## fivefold site of GaF$_3$(01-12), reaction GaCl* + 2 F* → Ga vacancy + GaF2Cl(g) at a top Ga atom (originally bonded to 5 F), in-plane supercell area: 2.01 nm2
rev-vdW-DF2//r2SCAN+rVV10 results
remark: not checked against measurements; a state may be metastable
energy required for desorption of the etch product: 3.40 eV

## NiCl$_2$(10-14), reaction Ni(Me2amd)* + Cl* → Ni vacancy + NiCl(Me2amd)(g) (Me2amd = N,N'-dimethylacetamidinate) at a top Ni atom (originally bonded to 5 Cl), in-plane supercell area: 1.44 nm2
HSE06-D3(BJ)//r2SCAN+rVV10 results
remark: not checked against measurements
energy required for desorption of the etch product: 3.26 eV

## CaF$_2$(111), reaction Ca(CH3COO)* + F* → Ca vacancy + CaF(CH3COO)(g) at a top Ca atom (originally bonded to 7 F), in-plane supercell area: 1.52 nm2
HSE06-D3(BJ)//r2SCAN+rVV10 results
remark: not checked against measurements
energy required for desorption of the etch product: 5.97 eV

## Rh(111) surface with an adatom, reaction RhCl2(CO)* → RhCl2(CO)(g) at the added Rh atom (originally bonded to 3 Rh), in-plane supercell area: 1.55 nm2
rev-vdW-DF2//r2SCAN+rVV10 results
remark: not checked against measurements; a state may be metastable; its electronic state is in doubt; r2SCAN+rVV10's magnetism here may be an artefact
energy required for desorption of the etch product: 4.00 eV

## ZrO$_2$(-111) (monoclinic, fluorinated surface, 18.0 F/nm²), reaction ZrBr3* + F* → Zr vacancy + ZrFBr3(g) at a top Zr atom (originally bonded to already come out onto the surface, 6.4 Å from its site, and has 6 F), rebuilt surface, 1.33 nm² simulation cell
ωB97M-V//r2SCAN+rVV10 results
remark: not checked against measurements; a state may be metastable; the surface has many rebuilt forms, and lower ones may exist; the surface is metastable, as it has a lower form
energy required for desorption of the etch product: 2.42 eV

## HfF$_4$(100) with one added HfF$_4$ unit, reaction Hf(py)* + 4 F* → HfF4(py)(g) (py = pyridine) at the added Hf atom (originally bonded to 6 F), in-plane supercell area: 1.52 nm2
ωB97M-V//r2SCAN+rVV10 results
remark: not checked against measurements
energy required for desorption of the etch product: 2.74 eV

## HfF$_4$(100), reaction Hf(OCH3)3* + F* → Hf vacancy + HfF(OCH3)3(g) at a top Hf atom (originally bonded to 6 F), in-plane supercell area: 1.52 nm2
r2SCAN+rVV10 results
remark: not checked against measurements; a state may be metastable
energy required for desorption of the etch product: 4.35 eV

## CoCl$_2$(10-14), reaction CoI2* → Co vacancy + CoI2(g) at a top Co atom (originally bonded to 5 Cl), in-plane supercell area: 1.49 nm2
RPBE//r2SCAN+rVV10 results
remark: not checked against measurements
energy required for desorption of the etch product: 0.58 eV

## adsorbate-free hexagonal La$_2$O$_3$(0001) surface, reaction La(HCOO)3* + 3 H* (on O) → La vacancy holding 3 H + La(HCOO)3(g) at a top La atom (originally bonded to 6 O), in-plane supercell area: 1.20 nm2
HSE06-D3(BJ)//r2SCAN+rVV10 results
remark: not checked against measurements
energy required for desorption of the etch product: 5.22 eV

## fluorinated α-Al$_2$O$_3$(0001), θ(F) = 15.3 nm⁻², reaction Al(CH3CN)* + 3 F* → Al vacancy + AlF3(CH3CN)(g) at a top Al atom (originally bonded to 3 O and 3 F), in-plane supercell area: 1.37 nm2
RPBE//r2SCAN+rVV10 results
remark: not checked against measurements; a state may be metastable
energy required for desorption of the etch product: 0.42 eV

## LaCl$_3$(10-10), reaction La* + 3 Cl* → La vacancy + LaCl3(g) at a top La atom (originally bonded to 8 Cl), in-plane supercell area: 1.96 nm2
rev-vdW-DF2//r2SCAN+rVV10 results
remark: not checked against measurements
energy required for desorption of the etch product: 4.51 eV

## δ-ZnCl$_2$ (100) slab, reaction Zn(C2H5)2* → Zn vacancy + Zn(C2H5)2(g) at a top Zn atom (originally bonded to 4 Cl), in-plane supercell area: 1.82 nm2
RPBE//r2SCAN+rVV10 results
remark: not checked against measurements; a state may be metastable
energy required for desorption of the etch product: -0.12 eV

## amorphous HfO2 with 6.7 F per nm², reaction Hf(acac)* + 3 F* → Hf vacancy + HfF3(acac)(g) at a top Hf atom (originally bonded to 5 F and 1 O), 1.19 nm² cell
ωB97M-V//r2SCAN+rVV10 results
remark: not checked against measurements; a state may be metastable; one patch of a glass that a learned potential made; the surface is metastable, as it has a lower form
energy required for desorption of the etch product: 4.68 eV

## α-AlF3(01-12) at its fivefold site, reaction Al(NH2)2* + F* → Al vacancy + AlF(NH2)2(g) at a top Al atom (originally bonded to 5 F), 1.92 nm² cell
HSE06-D3(BJ)//r2SCAN+rVV10 results
remark: not checked against measurements
energy required for desorption of the etch product: 5.67 eV

## surface-fluorinated wurtzite ZnO(10-10), θ(F) = 11.9 nm⁻², reaction Zn(CH3CN)* + 2 F* → Zn vacancy + ZnF2(CH3CN)(g) at a top Zn atom (originally bonded to 4 F and 1 O), in-plane supercell area: 1.34 nm2
HSE06-D3(BJ)//r2SCAN+rVV10 results
remark: not checked against measurements; the surface is metastable, as it has a lower form
energy required for desorption of the etch product: 2.83 eV

## fluorinated (111)-oriented slab of bixbyite In$_2$O$_3$ with 3.4 × 10¹⁴ fluorine atoms per cm², reaction In(CH3)3* → In vacancy + In(CH3)3(g) at a top In atom (originally bonded to 3 O and 3 F), in-plane supercell area: 1.78 nm2
HSE06-D3(BJ)//r2SCAN+rVV10 results
remark: not checked against measurements; a state may be metastable
energy required for desorption of the etch product: 1.51 eV